{"formula": "Ag3Cu7(110)", "sg": "P4mm, No. 99", "case": "7.7 Å film", "xc": "LDA", "remark": "doubtful: it includes the strain energy of another functional's geometry", "surface energy [J/m²]": 1.63}
{"formula": "BiCoO3", "sg": "Pnma, No. 62", "xc": "PBEsol", "electronic density of states near the Fermi level (within about 0.4 eV) [states/eV per atom]": 0.533}
{"formula": "CrTa2NbC4", "sg": "R3m, No. 160", "case": "Mn-for-Nb substitution (MnNb), 1 in 4", "xc": "PET-OMat-S (machine-learned potential)", "energy of substitution [eV]": 1.85}
{"formula": "InSnBr3", "sg": "R3c, No. 161", "case": "Mn-for-In substitution (MnIn), 1 in 6", "xc": "LDA", "remark": "doubtful: the moment doesn't fit the electron count, so bands are partly filled on this k-mesh", "calculated largest energy gap near the Fermi level [eV]": 1.160, "calculated electronic gap between occupied and empty levels [eV]": 0.000}